Simulation summary

At the MACE-MPA-0 (machine-learned potential) level, CoCuAl2 [P4/mmm] (-1.5% uniaxial strain along [001]) shows an energy relative to the unstrained cell of 0.940 meV/atom and a uniaxial stress, positive in tension of -1.698 GPa.